Computed values

r²SCAN+rVV10 run on SnS (P213) finished: E_f = -0.48 eV/atom; vs experiment: SnS (Pnma): formation enthalpy -100 kJ/mol (298 K)
r²SCAN run on Fe3Ni (Pm-3n, cubic) finished: E_f = -0.03 eV/atom